formula & symmetry & case & functional & result & observed \\
\hline
TiAlLaBa₃O₈ & Pc & - & r2SCAN meta-GGA & density 5.42 g/cm³; energy above competing phases 21 meV/atom; cohesive energy 6.26 eV/atom & - \\
K3Nb3O6(BO3)2 & P31m & - & r2SCAN meta-GGA & density 3.82 g/cm³; energy above competing phases -10 meV/atom; cohesive energy 6.16 eV/atom & - \\
zinc germanium arsenide (ZnGeAs₂) & P4̄2c & - & r2SCAN+rVV10 & density 5.37 g/cm³; energy above competing phases 14 meV/atom; cohesive energy 3.17 eV/atom; states at Fermi level 0.01 per eV per atom & ZnGeAs2 (I-42d): density = 5.26 g/cm³ (298 K, pycnometry) \\
CoTb₂GeO₆ & P2₁/c & - & r2SCAN+rVV10 & density 8.22 g/cm³; energy above competing phases -1 meV/atom & - \\
ReWCsSiN₆ & I4₁/a & - & r2SCAN meta-GGA & density 5.13 g/cm³; energy above competing phases 94 meV/atom; cohesive energy 5.46 eV/atom & - \\
Nb₅Ti & P3̄m1 & - & r2SCAN+rVV10 & density 7.98 g/cm³; energy above competing phases 17 meV/atom; cohesive energy 6.41 eV/atom; states at Fermi level 1.29 per eV per atom & - \\
LiSi₃B & Pnma & - & r2SCAN meta-GGA & density 2.38 g/cm³; energy above competing phases 135 meV/atom; cohesive energy 4.35 eV/atom; states at Fermi level 0.01 per eV per atom & - \\
SnGeSi4 & P2/m & - & r2SCAN meta-GGA & density 3.60 g/cm³; energy above competing phases 79 meV/atom; cohesive energy 4.22 eV/atom & - \\
dysprosium indate (DyInO₃) & R3̄ & - & r2SCAN meta-GGA & density 7.93 g/cm³; energy above competing phases 53 meV/atom & - \\
Co₂BeN₂ & Pm & nonmagnetic calculation & r2SCAN meta-GGA & density 6.07 g/cm³; cohesive energy 4.54 eV/atom; states at Fermi level 0.441 per eV per atom & - \\
triiron silicide (Fe₃Si) & Pm3̄n & - & revTPSS & density 7.35 g/cm³; states at Fermi level 0.77 per eV per atom & Fe3Si (D0_3, Fm-3m): density = 7.25 g/cm³ (from lattice parameters) \\
InAsTe₃ & C2/m & - & r2SCAN+rVV10 & density 6.30 g/cm³; energy above competing phases 37 meV/atom; cohesive energy 2.82 eV/atom & - \\